Simulation summary

- the reaction Ni(acac)2* + H* → Ni(acac)* + Hacac* on Ni/Si-terminated NiSi(010) (axes b < a < c), Hacac: acetylacetone (enol), acac: acetylacetonate: r²SCAN+rVV10//rev-vdW-DF2 (remark: the same calculation in rev-vdW-DF2 missed its lab check; the surface itself rearranges; a lower minimum lies just before the saddle; only an estimate, as no saddle converged) activation barrier from the separately adsorbed reactants 1.32 eV
- hydroxylated α-Al2O3(0001), with 15.3 bridging OH per nm², ordered monolayer of the aminosilane C10H16F9NSi (O-H* + R-SiMe2(NMe2) → O-SiMe2R* + HNMe2, R = 1H,1H,2H,2H-perfluorohexyl), 2.56 molecules per nm², 2 per cell: rev-vdW-DF2 (remark: this kind of calculation missed its lab check; such changes were mostly too negative) change in work function on coating (the step in the vacuum level, with no band bending) 1.19 eV
- fluorinated monoclinic HfO2(-111) surface with 18.3 F atoms per nm², one impact of a neutral 25 eV Cl atom, 0° incidence (along the normal), aimed 0.1 Å from the top Hf atom, passing an F 1.8 Å above the top at 0.54 Å and an Hf at the top at 0.10 Å, slab temperature 0 K: PBEsol on r²SCAN geometries (remark: not checked against measurements; one trajectory, not a mean) lasting energy change (of the relaxed slab holding the Cl and whatever left it, at rest, over the untouched slab and the free projectile) 2.83 eV
- bare Ge(100) slab with p(2×2) dimer buckling, C atom (in C5H5Mg; bonded to H, 2 C and Mg; one of 5 alike) of the adsorbed product of the step MgCp2 → Mg(C5H5)* + C5H5*, at a coverage of 0.78/nm²: HSE06 ΔSCF on r²SCAN+rVV10 geometries (remark: not checked against measurements; the product may have lower forms) core-level C 1s binding-energy shift (relative to C bonded to H, 2 C and Mg in gaseous MgCp2) -1.02 eV
- one cadmium atom on free-standing monolayer 1H-WSe2 with a vacancy of one tungsten and three of its selenium neighbours (cut from the upper face), adsorption from the upper side, 77 sheet atoms per supercell: HSE06+rVV10 on r²SCAN+rVV10 geometries highest filled level relative to the vacuum (on the atom's side) -5.40 eV, lowest empty level relative to the vacuum (on the atom's side) -4.42 eV
- amorphous Ga-Zn oxide (Ga:Zn = 1:1), O atom (bonded to 3 Ga; 3.62 Å from the defect) at an O vacancy (charge +2; the missing O was bonded to 3 Ga; nearest metals Ga at 1.8 Å, Ga at 1.8 Å, Ga at 2.3 Å, Zn at 3.3 Å and Zn at 3.4 Å): DFT-r2SCAN (remark: not checked against measurements; a learned potential made the glass; includes a lasting rearrangement of the glass; without the cell's charged background, about 0.2 eV higher per unit of positive charge; with the core hole its sign may differ) initial-state O 1s binding-energy shift (relative to its element's mean in the defect-free film) 0.43 eV, initial-state O 1s binding-energy shift (relative to the same atom without the defect) 0.07 eV
- BPSG (Si28B6P4O75 model, Si:B:P = 14:3:2), reaction Si-O + CH3OH → Si-OCH3 + H-O of one molecule with one Si-O bond, attack on Si bonded to 4 O, cleaving one typical 1.6 Å bond to O that bridges 2 Si at 138°: PBE0-D3(BJ) on r²SCAN+rVV10 geometries (remark: the same calculation in r2SCAN+rVV10 missed its lab check on reaction energies; the glass is a bond-switching model) reaction energy (from the free gas and the empty glass, negative if favourable) 0.54 eV
- amorphous gallium zinc oxide with an atomic Ga:Zn ratio of 2:1, Ga atom (bonded to 5 O; to 4 O without the defect; 3.66 Å from the defect) at interstitial H (charge -1; as H on metal; nearest metals Ga at 1.6 Å, Zn at 2.5 Å, Zn at 3.0 Å, Zn at 3.1 Å and Zn at 3.2 Å): DFT-r2SCAN (remark: such values missed their lab check; a learned potential made the glass; usually not the lowest form at this charge) quadrupole coupling C_Q of ⁷¹Ga 7.1 MHz, field-gradient asymmetry η 0.77
- layered hexagonal GaN alloyed with Ca and Zr (8.33% and 8.33% of the cation sublattice, respectively), flat layers imposed, film constrained in plane to the (0001) net of the wurtzite phase, equibiaxial strain -2%, alloy modeled by one Ga40Ca4Zr4N48 SQS: DFT (LDA) (remark: not checked against measurements) energy relative to the wurtzite film 528.0 meV per formula unit
- amorphous phase of In-Ga-Zn-O with 1:3:6 cation stoichiometry, O atom (bonded to 2 Ga and 2 Zn at 1.88 to 2.28 Å), quenched, defect-free, sample ID 6: LAK on r²SCAN geometries (remark: such values missed their lab check; a learned potential made the glass) quadrupole coupling C_Q of ¹⁷O -2.54 MHz
- adsorbed Pd monomer at a type-B step (triangular microfacet) on Rh(111): transition-state theory on PBEsol (remark: the same calculation in r2SCAN+rVV10 missed its lab check on barriers) rate per path of descending the step by a hop (25 °C) 58 s⁻¹, rate per path of descending the step by a hop (100 °C) 7200 s⁻¹, rate per path of descending the step by a hop (250 °C) 1.7e+06 s⁻¹, rate per path of descending the step by a hop (400 °C) 3.7e+07 s⁻¹
- amorphous phase of In-Ga-Zn-O with 2:3:1 cation stoichiometry, In atom (bonded to 5 O at 2.10 to 2.16 Å), quenched, defect-free, sample ID 6: r²SCAN with semicore states (remark: such values missed their lab check, which had only other elements; a learned potential made the glass) quadrupole coupling C_Q of ¹¹⁵In 128 MHz
- HCl-induced Ti–N bond rupture in the oxidized titanium nitride surface model TiF3-NH2 under aqueous conditions, 3 additional explicit water molecules, 1 M preassociated etchant, incoming ligand binds to the metal first: PBE0-D3(BJ)/SMD//B3LYP-D4 (remark: this method missed its lab check; the change with temperature is unreliable; the metal has fewer neighbors than in many solids, so may react far more easily than its film; the metal may hold too few waters; ωB97M-V's barriers on metals are below measured ones) log10 of the Eyring rate per bond in s⁻¹ (80 °C, 1 mol/L of preassociated etchant) 3.8
- amorphous gallium zinc oxide with an atomic Ga:Zn ratio of 5:1, O atom (bonded to 3 Ga; 3.37 Å from the defect) at an O vacancy holding one H (charge +1; as H on metal; the missing O was bonded to 2 Ga and 1 Zn; nearest metals Ga at 1.6 Å, Zn at 2.3 Å, Ga at 2.8 Å, Ga at 2.8 Å and Ga at 3.2 Å): DFT-r2SCAN (remark: such values missed their lab check; a learned potential made the glass) quadrupole coupling C_Q of ¹⁷O 4.32 MHz, field-gradient asymmetry η 0.84
- 4H-SiC (No. 186), (Mg_Si + C_i) complex, Si(k) site, total magnetization 1 μ_B (q = -1) and 0 μ_B (q = -2): DD-r²SCAN (remark: such values missed their lab check) relaxation energy (charge -1, from the geometry of charge -2) 0.52 eV, Huang Rhys factor (charge -1, from the geometry of charge -2) 6.9, effective phonon energy (charge -1, along the -1/-2 configuration coordinate) 70 meV, relaxation energy (charge -2, from the geometry of charge -1) 0.52 eV, Huang Rhys factor (charge -2, from the geometry of charge -1) 6.8, effective phonon energy (charge -2, along the -1/-2 configuration coordinate) 72 meV
- amorphous gallium zinc oxide with an atomic Ga:Zn ratio of 1:2, Zn atom (bonded to 5 O at 1.96 to 2.42 Å), quenched, defect-free, sample ID 7: r²SCAN with semicore states (remark: such values missed their lab check; a learned potential made the glass) quadrupole coupling C_Q of ⁶⁷Zn -14.4 MHz
- barium and molybdenum co-doped ZrO2, antipolar orthorhombic phase (Pbca), at 3.12% and 3.12% of cation sites, respectively, zero external stress, random alloy modelled by one Zr30BaMoO64 SQS: DFT-r2SCAN (remark: not checked against measurements) shortest edge of the pseudocubic cell 5.066 Å, middle edge of the pseudocubic cell 5.121 Å, longest edge of the pseudocubic cell 5.284 Å
- pristine hexagonal La2O3(0001), O atom (bonded to C, and to La of the surface; one of 3 alike) of intact adsorbed Mo(CO)6, at a coverage of 0.83/nm²: r²SCAN ΔSCF on r²SCAN+rVV10 geometries (remark: its lab check passed, but had no case like this; a bond of the surface opens; a little less sure, as it converged slowly) core-level O 1s binding energy (from the vacuum level of the adsorbate-free surface, calibrated to one measured line) 537.60 eV
- antiferrodistortive SrTiO3, Pt_Ti, charge -1, spin 1/2, about C1 symmetry, nucleus: Pt with 6 O at 2.00 to 2.17 Å, part of the defect and with the most spin: DD-PBE0 on HSE06 geometries (remark: transition-metal guests' couplings missed their lab check; some of the distortion may be the host's own; the orbital term is left out, and may be large) axial ¹⁹⁵Pt hyperfine coupling b (A∥ = a + 2b) 248 MHz
- InAl3As4 (P-43m), Ge on In's site, an ordered alloy: DFT-HSE06 (remark: not converged with the cell's size; a lower state may be missing; a charge may not be stable; this method missed its lab check on levels) emission width at 300 K (hole capture at charge 0) 0.24 eV
- aqueous oxidation of the Si-Si bond of SiH(OSiH3)(SiH3)-SiH3 (a cluster model of silicon's native oxide) by peracetic acid with HF, stepwise oxidation by 1 molar preassociated etchant with 3 added explicit waters: PBE0-D3(BJ)/SMD//B3LYP-D4 (remark: this method missed its lab check) Gibbs energy barrier at 25 °C (largest rise from the reactants or any minimum reached first) 81.8 kJ/mol, log10 of the Eyring rate per bond in s⁻¹ (25 °C, 1 mol/L of preassociated etchant) -1.5
- amorphous In-Ga-Zn oxide (In:Ga:Zn = 2:1:2), O atom (bonded to 3 In; 3.08 Å from the defect) at an O vacancy holding two H (charge +2; as one H on metal and a hydroxyl; the missing O was bonded to 3 In and 1 Zn; nearest metals Zn at 1.9 Å, In at 2.1 Å, In at 2.2 Å, Ga at 3.7 Å and In at 3.8 Å): DFT-r2SCAN (remark: such values missed their lab check; a learned potential made the glass; the sign means little, as η is near 1) quadrupole coupling C_Q of ¹⁷O -3.59 MHz, field-gradient asymmetry η 0.93
- PH3 on the fully Si–OH terminated Si(111) surface, intact molecule, surface coverage 0.87 nm^-2: ωB97M-V//r²SCAN+rVV10 (remark: not checked against measurements; an idealized termination) adsorption energy (negative if bound) -0.29 eV
- C on Si's site with added H near the interface of Si4O5N2 on Si(001), 3.5 Å into the Si from interface 1: TASK (remark: one site in one model; shallow levels aren't counted) stable charge with the Fermi level at the VBM of Si 0.00 e, stable charge with the Fermi level at the CBM of Si -1 e
- reaction HfF4(g) + 3 SiH3CH3(g) → HfSi(s) + 2 SiF2(g) + 3 H2(g) + 3 CH4(g): rev-vdW-DF2 (remark: this method missed its lab check, putting depositions too far uphill) electronic reaction energy 1.64 eV, reaction free energy with each gas at 1 bar (200 °C) -0.54 eV, reaction free energy with each gas at 1 bar (300 °C) -0.98 eV, reaction free energy with each gas at 1 bar (400 °C) -1.43 eV
- gaseous Hf(SiH3)(NMe2)3, name: tris(dimethylamido)(silyl)hafnium: r²SCAN-D4//ωB97X-D3(BJ) (remark: not checked against measurements) vertical ionization energy 7.33 eV, adiabatic ionization energy 7.26 eV
- one phosphorus atom on suspended defect-free monolayer 1H-WS2: rev-vdW-DF2 on r²SCAN+rVV10 geometries (remark: barely checked against measurements; a lower state that displaces an atom of the sheet isn't counted) binding energy (at its deepest site, against the free atom, positive if bound) 0.75 eV
- alpha-quartz GeO2, In_Ge: DD-RSH-CAM (remark: not converged with the cell's size; the host's gap may be too wide; this method missed its lab check) transition level below conduction band (+3/0) 5.00 eV
- polar Pca2₁ phase of ZrO2 with 6.25 cat.% Sr and compensating vacancies on 3.12% of O sites, epitaxial constraint: polar phase (001), biaxial strain +2%, orientation of lowest energy for this phase, 1 SQS, Zr30Sr2O62: DFT (LDA) (remark: not checked against measurements) shortest edge of the pseudocubic cell 4.964 Å, middle edge of the pseudocubic cell 5.122 Å, longest edge of the pseudocubic cell 5.338 Å
- diffusion of B toward the bulk at the Co/Si-terminated CoSi(100) surface, 1.3 B nm⁻², initial state: lowest-energy site ≤ 2.15 Å deep, final state: lowest-energy site 2.15–4.3 Å deep: rev-vdW-DF2 (remark: not checked against measurements; a host atom moved far off its site; metastable, as a structure with a displaced host atom lies lower; the saddle leads to a state with a displaced host atom; not the effective barrier, as the route passes a lower minimum that would trap the atom) energy of the saddle point relative to the starting site (without zero-point energy) 0.77 eV
- B absorbed interstitially just under the (10-10) surface of Ru, energetically most favourable site up to 2.15 Å into the slab, at 1.4 B atoms per square nanometre: RPBE on rescaled rev-vdW-DF2 geometries (remark: the same calculation in rev-vdW-DF2 missed its lab check on pure metals; a host atom moved far off its site) absorption energy (B taken from gaseous BH3 minus 3/2 H2, negative if exothermic) -0.49 eV, energy relative to B on the surface 0.60 eV
- β-ZrF4(100) with one added ZrF4 unit, reaction Zr(NH2)* + 3 F* → ZrF3(NH2)(g) at the added Zr atom (originally bonded to 6 F), 1.54 nm² cell: rev-vdW-DF2//r²SCAN+rVV10 (remark: not checked against measurements) desorption energy of the etch product 1.85 eV